Calculated properties

## NiIrF6 (R-3)
r2SCAN+U results
mean phonon frequency (Ni): 229 cm-1
mean phonon frequency (Ir): 197 cm-1
mean phonon frequency (F): 331 cm-1